Task: estimate the LAK ΔSCF on r²SCAN geometries result for an O atom (bonded to 3 Al at 1.77 to 2.07 Å; 1.7 Å from the defect's centre; 3.1 Å into the amorphous Al2O3 from the electrode's outer plane) at an O vacancy (3.9 Å into the amorphous Al2O3 from the electrode's outer plane) in a stack of amorphous Al2O3 sandwiched between Mo(110) electrodes with 6.2 additional O atoms/nm² (remark: atoms' shifts narrowly missed their lab check; one small model of the interface; the stack has a lower, rebuilt form; includes a wider rearrangement of the stack; the oxide's binding energies are probably too high).
Answer: O 1s core-electron binding energy (CEBE) from the Fermi level, with one-line calibration to experiment 531.88 eV

Q: What does r²SCAN ΔSCF on r²SCAN+rVV10 geometries give for a surface O atom (bonded to H and 2 Al, and to Hf of the adsorbate; donating 2 H bonds to O; level with the adsorbate-free surface's top heavy atom; one of 3 alike) beside intact adsorbed Hf(OMe)4 on surface-hydroxylated (0001) α-Al2O3 (areal density of bridging OH = 15.3 nm⁻²) (surface concentration Γ = 0.73 nm⁻²) (remark: its lab check passed, but had no case like this)?
A: The O 1s XPS peak position on a binding-energy scale zeroed at the adsorbate-free surface's vacuum level and calibrated with one measured line is 535.78 eV, the ΔBE(O 1s) vs. the substrate peak is 1.54 eV, the initial-state contribution to the O 1s core-level shift relative to the substrate peak is 1.03 eV and the final-state component of the O 1s CLS (referenced to the substrate line) is 0.51 eV.

Task: estimate the PBEsol ΔSCF on r²SCAN+rVV10 geometries result for an O atom (in C5H7O2; bonded to C, and to Hf of the surface; accepting an H bond from O) of reacted acetylacetone (enol) (split into C5H7O2 (on Hf) and H (on O)) on bare (001) surface of monoclinic HfO2 (surface concentration Γ = 0.95 nm⁻²) (remark: its lab check passed, but had no case like this; the surface is metastable, as it has a lower form; other products may be lower).
Answer: O 1s XPS peak position on a binding-energy scale zeroed at the adsorbate-free surface's vacuum level and calibrated with one measured line 538.09 eV and ΔBE(O 1s) vs. the substrate peak 1.91 eV

Q: What does r²SCAN ΔSCF on r²SCAN+rVV10 geometries give for an O atom (bonded to H and C, and to Ru of the surface; donating an H bond to O) of intact adsorbed acetylacetone (enol) on clean Ru(0001) (surface concentration Γ = 0.99 nm⁻²) (remark: its lab check passed, but had no case like this)?
A: The O 1s core-level binding energy (CLBE, Fermi-level reference, aligned to one measured peak) is 532.65 eV.